compound & symmetry & system & method & static dielectric constant \\
\hline
Na2Ga2O2SSe & Pm & +1% biaxial strain in the (001) plane & DFT-PBEsol & 7.5 \\